Calculated properties

Nb(110) + 1.1 O/nm² (adsorbed on the bare surface), lateral cell area of 0.92 nm² / r2SCAN+rVV10 (remark: from a provisional projection) / mean ICOHP per O-Nb bond, added O with 3 Nb neighbors -4.37 eV / ICOBI_avg (O–Nb) for added O with 3 O–Nb bonds 0.59
wurtzite gallium mononitride, (Fe_{Ga} + In_{Ga}) complex, charge +1, spin 2, about Cs symmetry, nucleus: N with 1 Fe at 1.94 Å and 3 Ga at 1.98 to 1.99 Å, 1.94 Å from the atom with the most spin / DFT-HSE06 / smallest-magnitude principal value of the ¹⁴N hyperfine tensor 2.90 MHz / principal component of A(¹⁴N) with the second-largest magnitude 5.34 MHz / largest-magnitude principal value of the ¹⁴N hyperfine tensor 7.45 MHz / core spin-polarisation contribution to the ¹⁴N Fermi contact term -0.93 MHz
the aqueous oxidation of the Ge-Ge bond of GeH(GeH3)2-GeH3 (a cluster model of germanium) by H2SO5, 3 further explicit waters, etchant at 1 mol/L, its parts already together, one-step oxidation / ωB97M-V/SMD//B3LYP-D4 (remark: this method missed its lab check; the change with temperature is unreliable; B3LYP-D4 and ωB97M-V disagree, so the saddle may be misplaced; probably too high, as this functional overestimates saddles with a long O-O bond; ωB97M-V's barriers for Ge and SiGe are far above those from measured etch rates) / ΔG‡ at 80 °C (maximum rise in G from the reactants or any prior minimum) 153.0 kJ mol⁻¹ / log₁₀(k_TST/s⁻¹) per bond (80 °C, [preassociated etchant] = 1 M) -9.8 / ΔG‡ at 130 °C (maximum rise in G from the reactants or any prior minimum) 161.6 kJ mol⁻¹ / log₁₀(k_TST/s⁻¹) per bond (130 °C, [preassociated etchant] = 1 M) -8.0
alpha-aluminum(III) oxide (R3̄c, no. 167), (Y_{Al} + Oᵢ) complex, charge +1, spin 1/2, about C1 symmetry, nucleus: O with 3 Al at 1.85 to 1.98 Å and 1 Y at 2.31 Å, 3.34 Å from the atom with the most spin / DFT-HSE06 / isotropic part of the ¹⁷O hyperfine tensor -12.5 MHz / ¹⁷O dipolar hyperfine coupling T (A∥ = a_iso + 2T) -8.23 MHz / ¹⁷O nuclear quadrupole coupling e²Qq/h 2.51 MHz / EFG asymmetry parameter η 0.87 / Voronoi atomic spin population ρ 0.046 electrons / s-orbital spin population in the atom's PAW sphere 0.002 electrons
ditantalum carbide (P3̄m1, no. 164), scandium diffusion via vacancies, occupying the Ta lattice site, associated with a missing Ta atom / optB86b-vdW on r2SCAN geometries (remark: the same calculation in r2SCAN missed its lab check) / diffusion activation energy at constant vacancy concentration 2.96 eV
monoclinic gallium sesquioxide, (S_{O} + Zn_{Ga}) complex, charge +3, on the Ga site with 6 O at 1.94 to 2.08 Å and the O site with 4 Ga at 1.87 to 2.07 Å, atom: O with 1 S at 1.59 Å and 1 Ga at 1.93 Å, 1.6 Å from the defect / DFT-r2SCAN / ground-state partial charge on oxygen from Bader analysis -1.28 e / Δq_Bader(O) relative to the pristine bulk 0.02 e
the aqueous cleavage of the Sc-O bond of Sc(OH)2(H2O)-OSc(OH)2(H2O) (a cluster model of Sc2O3) by OH⁻, 3 further explicit waters, etchant at 1 mol/L, hydrolysis / ωB97M-V/SMD//B3LYP-D4 (remark: this method missed its lab check; includes the metal's uptake of water; the metal may hold too few waters; forms with a further bridge, which can be much lower, were left out) / product-complex free energy at 25 °C, referenced to the free reactants -68.4 kJ mol⁻¹
H interstitial in amorphous In-Si-O (In:Si = 5:1), 155-atom cell, configuration 1, Fermi energy at the conduction band edge, ½H₂ reference / HISS (remark: a learned potential made the glass; not checked against measurements; includes a lasting rearrangement of the glass) / formation energy of a hydroxyl with two nearby trapped electrons at the most stable site in charge state -1 -0.25 eV